[B3LYP-D4/C-PCM with 12 explicit outer waters] [Cd(SO4)(H2O)5] species in an aqueous medium, octahedral, singlet, ligand bound by 1 sulfuryl O; ligand, in any protonation state: sulfate: mean bond length from Cd to the ligand's sulfuryl O = 2.359 Å, mean bond length from Cd to water = 2.340 Å, number of hydrogen bonds donated to the outer waters = 8, number of hydrogen bonds accepted from the outer waters = 8